DFT results

## Sn4SbP2 (R-3m)
DFT (PBEsol) results
ΔHf: -0.04 eV atom⁻¹

## TlCrO2Cl2 (Pmm2)
r2SCAN+rVV10 results
ΔHf: -1.40 eV atom⁻¹